Calculated properties

Formula; Functional; Remark; Result; measured
Be/InAs(100) interface; r2SCAN with HSE06 band edges; "this method failed a lab check: a barrier's change between two contacts on one III–V crystal; this method failed a lab check: a barrier's change between two nitrides or other such compounds on Si or Ge"; "electron Schottky barrier -0.554 eV; hole Schottky barrier 0.803 eV"; -
Au(001) on YOF(0001); r2SCAN+rVV10 with HSE06 band edges; -; electron Schottky barrier 3.99 eV; -
Hf3Si2 on BeTe(110); r2SCAN with HSE06 band edges; "this method failed a lab check: a barrier's change between two contacts on one III–V crystal; this method failed a lab check: a barrier's change between two nitrides or other such compounds on Si or Ge"; "electron Schottky barrier 1.66 eV; hole Schottky barrier 0.745 eV"; -
orthorhombic Ag3Sn(001)/hexagonal BN(0001); r2SCAN+rVV10 with HSE06 band edges; this method failed a lab check: a barrier's change between two metals on one substrate; "electron Schottky barrier 2.77 eV; hole Schottky barrier 2.75 eV"; -
VSe2 contact to ML antimonene; r2SCAN+rVV10 with HSE06 band edges; this method failed a lab check: a barrier's change between two contacts, against spectra; "electron Schottky barrier 1.30 eV; hole Schottky barrier 0.167 eV"; -
Fm-3m Ag(111) on I41/a CaWO4(101); r2SCAN+rVV10 with HSE06 band edges; this method failed a lab check: a barrier's change between two metals on one substrate; "electron Schottky barrier 2.18 eV; hole Schottky barrier 3.40 eV"; -
body-centered tetragonal In(101)/α-Mg3Sb2(0001); r2SCAN+rVV10 with HSE06 band edges; this method failed a lab check: a barrier's change between two metals on one substrate; "electron Schottky barrier 0.304 eV; hole Schottky barrier 0.214 eV"; -
hexagonal NbN(10-10)/cubic ZnSe(110); r2SCAN+rVV10 with HSE06 band edges; this method failed a lab check: a barrier's change between two metals on one substrate; "electron Schottky barrier 1.92 eV; hole Schottky barrier 0.426 eV"; -
cubic TmMg(110)/tetragonal Ga2Te5(121); r2SCAN+rVV10 with HSE06 band edges; "this method failed a lab check: a barrier's change between two metals on one substrate; 4f levels left out"; "electron Schottky barrier 0.675 eV; hole Schottky barrier 0.821 eV"; -
body-centered tetragonal In(110)/orthorhombic PbBr2(100); r2SCAN+rVV10 with HSE06 band edges; this method failed a lab check: a barrier's change between two metals on one substrate; "electron Schottky barrier 0.763 eV; hole Schottky barrier 2.75 eV"; -
Ru2Si on BP(110); r2SCAN with HSE06 band edges; "this method failed a lab check: a barrier's change between two contacts on one III–V crystal; this method failed a lab check: a barrier's change between two nitrides or other such compounds on Si or Ge"; "electron Schottky barrier 1.37 eV; hole Schottky barrier 0.579 eV"; -
monolayer GaSe on TaSe2; r2SCAN+rVV10 with HSE06 band edges; this method failed a lab check: a barrier's change between two contacts, against spectra; "electron Schottky barrier 2.06 eV; hole Schottky barrier 0.932 eV"; -
α-Ti3AlC2(0001)/cubic Si(100); r2SCAN+rVV10 with HSE06 band edges; this method failed a lab check: a barrier's change between two metals on one substrate; "electron Schottky barrier 0.519 eV; hole Schottky barrier 0.597 eV"; -
amorphous Al0.7Si0.3ON0.43/4H-SiC interface; r2SCAN with hybrid band edges; "a learned potential made the glass; this method failed a lab check: barrier for electrons"; CBO (Al0.7Si0.3ON0.43 relative to 4H-SiC) 1.13 eV; -
orthorhombic Ru4Si3(001)/trigonal MgBr2(0001); r2SCAN+rVV10 with HSE06 band edges; this method failed a lab check: a barrier's change between two metals on one substrate; "electron Schottky barrier 1.52 eV; hole Schottky barrier 3.94 eV"; -
Mo2C/BeTe(110) interface; r2SCAN with HSE06 band edges; "this method failed a lab check: a barrier's change between two contacts on one III–V crystal; this method failed a lab check: a barrier's change between two nitrides or other such compounds on Si or Ge"; "electron Schottky barrier 1.50 eV; hole Schottky barrier 0.904 eV"; -
monolayer ZrSe3 on NbSe2; r2SCAN+rVV10 with HSE06 band edges; this method failed a lab check: a barrier's change between two contacts, against spectra; "electron Schottky barrier 0.996 eV; hole Schottky barrier 0.228 eV"; -
Gd on Cd2SeTe(001); r2SCAN with HSE06 band edges; "this method failed a lab check: a barrier's change between two contacts on one III–V crystal; this method failed a lab check: a barrier's change between two nitrides or other such compounds on Si or Ge; 4f levels left out"; "electron Schottky barrier -0.0678 eV; hole Schottky barrier 1.16 eV"; -
Tl(0001) contact to ML SnSe; r2SCAN+rVV10 with HSE06 band edges; this method failed a lab check: a barrier's change between two contacts, against spectra; "electron Schottky barrier 0.441 eV; hole Schottky barrier 1.10 eV"; -
I-4 Zr3Te(110) on F-43m BeS(110); r2SCAN+rVV10 with HSE06 band edges; this method failed a lab check: a barrier's change between two metals on one substrate; "electron Schottky barrier 0.879 eV; hole Schottky barrier 3.20 eV"; -
fcc Ni(100)/tetragonal ZrO2(001); r2SCAN+rVV10 with HSE06 band edges; this method failed a lab check: a barrier's change between two metals on one substrate; "electron Schottky barrier 1.26 eV; hole Schottky barrier 4.43 eV"; "Ni on ZrO2: Schottky barrier for electrons 3.2 eV (ALD film on (100) Si, internal photoemission); Ni on ZrO2 (cubic): Schottky barrier for holes 3.76 eV (single crystal, (001) face, yttria-stabilised, about 0.5 monolayer Al at interface, XPS)"
Fm-3m NiSi2(111) on Fm-3m K2Te(111); r2SCAN+rVV10 with HSE06 band edges; this method failed a lab check: a barrier's change between two metals on one substrate; "electron Schottky barrier 1.37 eV; hole Schottky barrier 1.41 eV"; -
rutile RuO2(100)/monoclinic YTaO4(010); r2SCAN+rVV10 with HSE06 band edges; this method failed a lab check: a barrier's change between two metals on one substrate; "electron Schottky barrier 3.00 eV; hole Schottky barrier 2.63 eV"; -
hexagonal NiSb(10-11)/monoclinic HfO2(111); r2SCAN+rVV10 with HSE06 band edges; this method failed a lab check: a barrier's change between two metals on one substrate; "electron Schottky barrier 1.84 eV; hole Schottky barrier 3.82 eV"; -
tetragonal ZrAl3(001)/rock-salt LiH(100); r2SCAN+rVV10 with HSE06 band edges; this method failed a lab check: a barrier's change between two metals on one substrate; "electron Schottky barrier 1.94 eV; hole Schottky barrier 2.03 eV"; -
ErSi on Si(001); r2SCAN with HSE06 band edges; 4f levels left out; "electron Schottky barrier 0.427 eV; hole Schottky barrier 0.692 eV"; ErSi on Si: Schottky barrier for electrons 0.28 eV (film, to inversion layer on p-type Si), Schottky barrier for holes 0.84 eV (p-type substrate)
cubic Fe4N(110)/zinc-blende AlSb(110); r2SCAN+rVV10 with HSE06 band edges; this method failed a lab check: a barrier's change between two metals on one substrate; "electron Schottky barrier 1.00 eV; hole Schottky barrier 0.549 eV"; -
P63/mmc Ti(0001) on P4/nmm NaMgAs(001); r2SCAN+rVV10 with HSE06 band edges; this method failed a lab check: a barrier's change between two metals on one substrate; "electron Schottky barrier 0.160 eV; hole Schottky barrier 1.60 eV"; -
Zr(0001) on Hf-ended SrHfO3(010) (orthorhombic perovskite structure); r2SCAN+rVV10 with HSE06 band edges; -; electron Schottky barrier 1.40 eV; -
Fm-3m Au(111) on Fd-3m Ge(111), fit 3; r2SCAN+rVV10 with HSE06 band edges; this method failed a lab check: a barrier's change between two metals on one substrate; "electron Schottky barrier 0.774 eV; hole Schottky barrier -0.103 eV"; Au on Ge: Schottky barrier for electrons 0.59 eV (300 K, n-type), Schottky barrier for holes 0.07 eV (p-type)
P-3m1 Ta2C(01-11) on Pm-3m BaSnO3(100); r2SCAN+rVV10 with HSE06 band edges; this method failed a lab check: a barrier's change between two metals on one substrate; "electron Schottky barrier -1.09 eV; hole Schottky barrier 3.67 eV"; -
RuAl(110) on MgO(001) (rock salt structure); r2SCAN+rVV10 with HSE06 band edges; -; electron Schottky barrier 3.31 eV; -